DFT results

SiHF(a) → SiH(a) + F(a) on the Si-terminated (111) face of CoSi2 | rev-vdW-DF2 (remark: not checked against measurements) | reaction energy with each species adsorbed separately: 0.18 eV
La-doped, O-deficient tetragonal Hf0.5Zr0.5O2 (P42/nmc) with La on 6.25% of cation sites and compensating vacancies on 1.56% of O sites, in-plane cell vectors of the polar phase's (111) plane scaled by -3% biaxial strain, own orientation of lowest energy, one special quasi-random Hf15Zr15La2O63 cell | r²SCAN+rVV10 (remark: not checked against measurements; the tetragonal cell is distorted, and is tetragonal only on average) | shortest pseudocubic lattice parameter: 5.134 Å | intermediate edge length of the pseudocubic cell: 5.142 Å | maximum pseudocubic lattice parameter: 5.327 Å
isolated neutral Mg–As atom pair, pair energy minus the sum of the isolated-atom energies, lowest state found | scalar-relativistic r²SCAN (remark: not checked against measurements) | interatomic potential energy U(r) at r = 1.8 Å: 2.655 eV | interatomic potential energy U(r) at r = 2 Å: 0.499 eV | interatomic potential energy U(r) at r = 2.2 Å: -0.368 eV | interatomic potential energy U(r) at r = 2.4 Å: -0.745 eV
native oxide of Co metal (wurtzite CoO(0001) model, 5.7 bridging OH groups per nm²), reaction BuSH → SBu* + H* (by S-H scission; BuSH = butanethiol), lateral cell area: 1.40 nm² | r²SCAN+rVV10 (remark: this method missed its lab check on barriers; a lower path may exist; an unconfirmed saddle) | ETS − E(separated reactants): -0.91 eV
reaction Ti(N(CH3)2)* + H* → Ti* + HN(CH3)2* on Al-terminated Al3Ti(110) | harmonic transition-state theory on optB88-vdW//rev-vdW-DF2 (remark: the same calculation in rev-vdW-DF2 missed its lab check on barriers) | log10(k_rev/s⁻¹) at 300 °C, per site at unit coverages: 6.0
Si–Cl bond-breaking reaction of SiH(SiH3)2–Cl, a cluster model for Si following halogen-based etching, with OH⁻(aq), direct mechanism with no adduct intermediate, 3 additional explicit waters, etchant concentration 1 mol/L | DLPNO-CCSD(T)/CBS//B3LYP-D4 plus ωB97M-V/SMD solvation (remark: this method missed its lab check; the change with temperature is unreliable; rough, as its top isn't a saddle) | log10 of the Eyring rate constant per bond (s⁻¹) at 80 °C and 1 M etchant: 4.9
ZrO2 in P42/nmc, Mo on Zr's site | G₀W₀@r²SCAN + r²SCAN relaxation energies (remark: less sure for a partly filled d or f shell; the host's gap may be too narrow; not converged with the cell's size; not checked against measurements) | trap level Et − Ev (+2/+1): 2.81 eV
fluorinated (-111) facet of m-HfO2 (θ_F = 18.3 nm⁻²), O atom (bonded to C, and to Hf of the surface) of intact adsorbed HCOOH, areal coverage of 0.76 per square nanometer | PBEsol ΔSCF on r²SCAN+rVV10 geometries (remark: not checked against measurements; the surface is metastable, as it has a lower form; a bond of the surface opens) | O 1s CLS vs. C-bonded O in gas-phase HCOOH: 0.73 eV
IGZO (InGaZnO4) in P2/m, vacancy-Mg pair (VO–MgZn), no cation disorder, O site with first shell of 3 In + 1 Zn at mean distance 2.12 Å, net spin moment 0 μB in charge state +2 and 1 μB in charge state +1 | HISS (remark: one charge is never the lowest (negative U); the pair isn't bound at some charges; such values missed their lab check) | vertical photoionization energy for electron emission from charge state +1: 1.89 eV | vertical emission energy for recombination of a valence band hole with the defect in charge state +1: 2.15 eV
ruthenium aluminide (RuAl) in Pm-3m, biaxial tension, εxx = εyy, σzz = 0, z ⊥ (111) | RPBE (remark: past the first instability in r2SCAN) | average biaxial true stress at 22% equibiaxial strain: 31.3 GPa | average biaxial true stress at 24% equibiaxial strain: 30.5 GPa
amorphous In-Ga-Zn oxide (In:Ga:Zn = 3:1:1), In atom (bonded to 6 O; 3.88 Å from the defect) at an O vacancy (charge +2; the missing O was bonded to 2 In, 1 Ga and 1 Zn; nearest metals Zn at 2.1 Å, In at 2.4 Å, Ga at 2.5 Å, In at 2.7 Å and Zn at 3.3 Å) | r2SCAN (remark: not checked against measurements; a learned potential made the glass; includes a lasting rearrangement of the glass; without the cell's charged background, about 0.2 eV higher per unit of positive charge; with the core hole its sign may differ) | initial-state In 1s core-level shift (CLS) from the mean In binding energy in the defect-free film: 0.07 eV | In 1s binding energy shift without final-state effects, relative to the same atom in the absence of the defect: 0.14 eV
6H-CaAlSi in P63/mmc, r2SCAN structure | LAK + Boltzmann transport with a constant mean free path (remark: not checked against measurements) | transverse orbital magnetoresistance Δρ/ρ at Bλ = 100 T nm (averaged over three axes): 1.6 % | transverse orbital magnetoresistance Δρ/ρ at Bλ = 1000 T nm (averaged over three axes): 62 % | longitudinal Lorentz-force magnetoresistance Δρ/ρ0 (three-axis mean, B × mean free path = 100 T nm): 0.37 % | longitudinal Lorentz-force magnetoresistance Δρ/ρ0 (three-axis mean, B × mean free path = 1000 T nm): 8.2 %